We ran DFT-PBE on a neutral lithium interstitial defect in monoclinic ZrO2 [P21/c] (24-atom simulation cell) and found that its largest shift of a host atom is 0.208 Å. We ran DFT-PBE on a neutral H interstitial in In [Fm-3m] (27-atom cell) and found that its largest shift of a host atom is 0.124 Å. When a neutral gallium self-interstitial in CuPt-type Ga2AsSb (28-atom simulation cell) is calculated with DFT-PBE, the largest shift of a host atom is 0.164 Å. When a neutral lithium interstitial defect in zinc-blende SnGe (32-atom simulation cell) is calculated with DFT-PBE, the largest shift of a host atom is 0.037 Å. When a neutral iron monovacancy in CaFeOS [P63mc] (32-atom simulation cell) is calculated with DFT-PBEsol (remark: not the ground state), the largest shift of a host atom is 0.394 Å. When a neutral oxygen monovacancy (site 1 of 4) in ScInSi2O7 [C2] (33-atom simulation cell) is calculated with DFT-r2SCAN, the largest shift of a host atom is 0.606 Å. We ran DFT-PBE on a neutral hydrogen interstitial defect in gallium scandium aluminum arsenide Ga4ScAlAs6 [Cm] (36-atom simulation cell) and found that its largest shift of a host atom is 0.357 Å. We ran DFT-PBEsol on a neutral silicon self-interstitial in Zn2GeSiN4 [Pc] (32-atom simulation cell) and found that its largest shift of a host atom is 1.689 Å. We ran DFT-PBE on a neutral hydrogen interstitial defect in θ-TaN [P-6m2] (36-atom simulation cell) and found that its largest shift of a host atom is 0.065 Å. We ran DFT-r2SCAN on a neutral hydrogen interstitial defect in tantalum molybdenum carbide TaMoC2 [P-6m2] (36-atom simulation cell) and found that its largest shift of a host atom is 0.056 Å. When a neutral hydrogen interstitial defect in C11b WSi2 (27-atom simulation cell) is calculated with DFT-PBEsol, the largest shift of a host atom is 0.151 Å. We ran DFT-PBE on a neutral germanium self-interstitial in barium strontium zinc germanide BaSrZn2Ge2 [P-6m2] (24-atom simulation cell) and found that its largest shift of a host atom is 1.519 Å.